Computed values

* 2D heterostructure PbBi2Te4/tungsten disulfide: r2SCAN+rVV10 with HSE06 band edges barrier height for electrons going from the bottom layer to the top layer -1.292 eV
* 2D heterostructure PbBi2Te4/In2Se3-oct: r2SCAN+rVV10 with HSE06 band edges barrier height for electrons going from the bottom layer to the top layer 0.178 eV